Simulation summary

crystal  symmetry  theory  result
monoclinic Pb2AgSrCl8  #10  r²SCAN+rVV10  colour CIELAB (L*) 40; colour CIELAB (a*) -4; colour CIELAB (b*) 5; colour CIELAB (C*) 6
rhombohedral MnTl3K3Br8  #166  r²SCAN+U+rVV10  volume 36.6 Å³ per atom
MgIr2Sn  P4/mmm  DFT (r2SCAN)  mean Bader charge (Mg) 1.63 e; mean Bader charge (Ir) -1.33 e; mean Bader charge (Sn) 1.02 e
tetragonal RhNiBaAs2  #119  DFT (r2SCAN)  states at the Fermi level per eV per atom of its element (Ba 5d) 0.57; states at the Fermi level per eV per atom of its element (Ni 3d) 1.06; states at the Fermi level per eV per atom of its element (Rh 4d) 1.03; states at the Fermi level per eV per atom of its element (As 4s) 0.032; states at the Fermi level per eV per atom of its element (As 4p) 0.54
monoclinic Pt6Ca2Ge  #12  DFT (r2SCAN)  quadrupole coupling size (Ge) 40.7 MHz; highest NQR line (Ge) 6.76 MHz
orthorhombic AlSAt  #29  r²SCAN+rVV10  energy above hull 0.0 meV/atom; density 4.66 g/cm³; formation energy with spin-orbit coupling -0.863 eV/atom
orthorhombic Np2ScNaO8  #65  DFT (r2SCAN)  hole mass (along a) 12 m_e
Na2Cr2US6  C2/m  DFT (r2SCAN)  electron mass (along b) 0.82 m_e; electron mass (along a) 0.88 m_e; electron mass (normal to the ab plane) 5.6 m_e